Calculated properties

Compound & Symmetry & Case & Method & Remark & Formation energy [eV] \\
\hline
TiScMgS4 & Imma, orthorhombic & neutral Mg vacancy defect (v_Mg), 28-atom host supercell, chemical potentials taken from the elemental phases & BEEF-vdW & doubtful: it includes the strain energy of another functional's geometry & 1.83 \\